{"compound": "Sr2ScRhO5 (strontium scandium rhodium oxide)", "space_group": "Cmc2_1, #36", "method": "r²SCAN", "mean Sr Bader volume [Å³]": 15.8, "mean Sc Bader volume [Å³]": 8.8, "mean Rh Bader volume [Å³]": 13.4, "mean O Bader volume [Å³]": 13.4}
{"compound": "Cl2PdSe6", "space_group": "P2_1/c, #14", "method": "r2SCAN+rVV10", "mean Pd Bader volume [Å³]": 19.4, "mean Se Bader volume [Å³]": 26.4, "mean Cl Bader volume [Å³]": 27.6}
{"compound": "intermetallic MgRh2Zn2", "space_group": "C2/m, #12", "method": "r²SCAN", "mean Mg Bader volume [Å³]": 5.3, "mean Rh Bader volume [Å³]": 19.8, "mean Zn Bader volume [Å³]": 13.2}
{"compound": "zinc molybdate (ZnMoO4)", "space_group": "P2_1/c, #14", "method": "r²SCAN", "mean Zn Bader volume [Å³]": 9.8, "mean Mo Bader volume [Å³]": 10.6, "mean O Bader volume [Å³]": 15.8}
{"compound": "Y2Cr2C3", "space_group": "C2/m", "method": "r²SCAN", "mean Y Bader volume [Å³]": 14.6, "mean Cr Bader volume [Å³]": 11.0, "mean C Bader volume [Å³]": 14.4}
{"compound": "intermetallic SrCaSn4", "space_group": "F-43m, #216", "method": "r²SCAN", "mean Sr Bader volume [Å³]": 22.0, "mean Ca Bader volume [Å³]": 17.7, "mean Sn Bader volume [Å³]": 34.4}
{"compound": "intermetallic PtGa3", "space_group": "Cmcm, #63", "method": "r²SCAN", "mean Pt Bader volume [Å³]": 22.1, "mean Ga Bader volume [Å³]": 14.8}
{"compound": "LiCePu2S4 (lithium cerium plutonium sulfide)", "space_group": "P2/m, #10", "method": "r²SCAN", "mean Li Bader volume [Å³]": 4.1, "mean Ce Bader volume [Å³]": 20.4, "mean Pu Bader volume [Å³]": 21.2, "mean S Bader volume [Å³]": 28.7}
{"compound": "LaGa2Br5 (lanthanum gallium bromide)", "space_group": "C2/c, #15", "method": "r2SCAN+rVV10", "mean La Bader volume [Å³]": 21.9, "mean Ga Bader volume [Å³]": 23.9, "mean Br Bader volume [Å³]": 39.9}
{"compound": "intermetallic V3Mo8", "space_group": "C2/m, #12", "method": "r²SCAN", "mean V Bader volume [Å³]": 10.8, "mean Mo Bader volume [Å³]": 16.5}
{"compound": "RhSnS4", "space_group": "C2/m", "method": "r2SCAN+rVV10", "mean Rh Bader volume [Å³]": 13.7, "mean Sn Bader volume [Å³]": 14.7, "mean S Bader volume [Å³]": 22.8}
{"compound": "Cs3CaIn3I8 (cesium calcium indium iodide)", "space_group": "R-3m, #166", "method": "r2SCAN+rVV10", "mean Cs Bader volume [Å³]": 40.8, "mean Ca Bader volume [Å³]": 15.0, "mean In Bader volume [Å³]": 33.5, "mean I Bader volume [Å³]": 55.2}
{"compound": "CaMn5Cl12 (calcium manganese chloride)", "space_group": "C2/m, #12", "method": "r2SCAN+U+rVV10", "mean Ca Bader volume [Å³]": 12.7, "mean Mn Bader volume [Å³]": 11.4, "mean Cl Bader volume [Å³]": 29.4}
{"compound": "C32H16F12N6O4S8Zn", "space_group": "P-1, #2", "method": "r2SCAN+rVV10", "mean F Bader volume [Å³]": 15.2}
{"compound": "Y3InTe2", "space_group": "Immm", "method": "r2SCAN+rVV10", "mean Y Bader volume [Å³]": 17.6, "mean In Bader volume [Å³]": 41.8, "mean Te Bader volume [Å³]": 40.6}
{"compound": "Am2O2Br", "space_group": "C2/m", "method": "r²SCAN", "mean Am Bader volume [Å³]": 21.3, "mean O Bader volume [Å³]": 14.0, "mean Br Bader volume [Å³]": 34.5}
{"compound": "intermetallic MnPt2Cu6", "space_group": "C2/m, #12", "method": "r²SCAN", "mean Mn Bader volume [Å³]": 10.1, "mean Pt Bader volume [Å³]": 18.1, "mean Cu Bader volume [Å³]": 11.3}
{"compound": "LiTl3F6 (lithium thallium fluoride)", "space_group": "Fm-3m, #225", "method": "r²SCAN", "mean Li Bader volume [Å³]": 3.1, "mean Tl Bader volume [Å³]": 22.0, "mean F Bader volume [Å³]": 14.0}
{"compound": "Mg2NiPt", "space_group": "Cmmm", "method": "r²SCAN", "mean Mg Bader volume [Å³]": 5.2, "mean Ni Bader volume [Å³]": 20.3, "mean Pt Bader volume [Å³]": 27.9}
{"compound": "C4Mn3O12Sr", "space_group": "R32, #155", "method": "r2SCAN+U", "mean Sr Bader volume [Å³]": 16.6, "mean Mn Bader volume [Å³]": 10.2, "mean C Bader volume [Å³]": 3.1, "mean O Bader volume [Å³]": 14.0}
{"compound": "intermetallic Y6Ru5Cu", "space_group": "Cmmm, #65", "method": "r²SCAN", "mean Y Bader volume [Å³]": 14.7, "mean Ru Bader volume [Å³]": 25.5, "mean Cu Bader volume [Å³]": 20.8}
{"compound": "TiNiB", "space_group": "Cmcm", "method": "r²SCAN", "mean Ti Bader volume [Å³]": 8.6, "mean Ni Bader volume [Å³]": 13.2, "mean B Bader volume [Å³]": 9.4}
{"compound": "ZrCuSi (zirconium copper silicide)", "space_group": "I4/mmm, #139", "method": "r²SCAN", "mean Zr Bader volume [Å³]": 14.8, "mean Cu Bader volume [Å³]": 13.0, "mean Si Bader volume [Å³]": 19.0}
{"compound": "Na3CeSc3Se8 (sodium cerium scandium selenide)", "space_group": "R-3m, #166", "method": "r2SCAN+rVV10", "mean Na Bader volume [Å³]": 9.5, "mean Ce Bader volume [Å³]": 18.9, "mean Sc Bader volume [Å³]": 10.8, "mean Se Bader volume [Å³]": 36.2}